{"formula": "oxygen interstitial near the interface between monoclinic HfO₂(001) and amorphous SiO₂", "case": "monoclinic HfO₂ region, 0.1 Å from interface 1, coordination changing from 1 O at q = +2 to 2 Si at q = -2", "xc": "HSE06", "remark": "one site in one model; its depth differs with its charge; this method missed its lab check", "isotropic part of the 17O hyperfine tensor at the atom with the largest spin, charge state +1 [MHz]": -49.3}
{"formula": "interstitial O near the a-SiO₂/a-InGaZnO₄ interface (model 2)", "case": "defect bonded to 2 In and 1 Zn at q = +2 and to 2 In and 1 Zn at q = -2, located in amorphous InGaZnO₄ 4.0 Å from interface 2", "xc": "HSE06", "remark": "one site in one model; the defect moves or rebonds away from this site; this method missed its lab check", "isotropic part of the 17O hyperfine tensor at the atom with the largest spin, charge state +2 [MHz]": -27.8}